PET-MAD-S 1.6 (machine-learned potential) gives tetragonal RaPo3 (P4/mbm, tetragonal) (remark: without LO-TO splitting) a highest zone-center phonon of 96 cm⁻¹. PET-OMat-S (machine-learned potential) predicts that Hf2Fe3Sn (P63/mmc) (remark: without LO-TO splitting) has a highest zone-center phonon of 309 cm⁻¹. PET-MAD-S 1.6 (machine-learned potential) gives ScIr2Ga4 (R-3m) (remark: without LO-TO splitting) a highest zone-center phonon of 255 cm⁻¹. PET-OMat-S (machine-learned potential) predicts that rhombohedral Hg2Cd3S2Te3 (R3m, rhombohedral) (remark: without LO-TO splitting) has a highest zone-center phonon of 264 cm⁻¹. PET-OMat-S (machine-learned potential) gives rhombohedral Al3PtRu4Ti2 (R3m, rhombohedral) (remark: without LO-TO splitting) a highest zone-center phonon of 320 cm⁻¹. PET-MAD-S 1.6 (machine-learned potential) gives tetragonal PdKCsH4 (I-4m2, tetragonal) (remark: without LO-TO splitting) a highest zone-center phonon of 1912 cm⁻¹. PET-MAD-S 1.6 (machine-learned potential) gives hexagonal WTaGe (P-62m, hexagonal) (remark: without LO-TO splitting) a highest zone-center phonon of 301 cm⁻¹. PBEsol predicts that orthorhombic Al3GaInSb5 (Imm2, orthorhombic) (remark: without LO-TO splitting) has a highest zone-center phonon of 327 cm⁻¹.